Within DFT (r2SCAN), N replacing O, plus added H, near the interface of an amorphous Al2O3 layer on amorphous InGa3Zn2O8 (0.2 angstroms inside the InGa3Zn2O8 (amorphous) from interface 1) (remark: one site in one model; a nearby site is lower; a lower state of another sort isn't counted; includes a wider rearrangement of the stack; the passivant doesn't stay bonded at the defect; an unsure charge correction; not checked against measurements) is found to have an energy to release H to an interstitial site 5.5 Å into amorphous InGa3Zn2O8, Fermi level at mid-gap of amorphous InGa3Zn2O8 of -0.07 eV.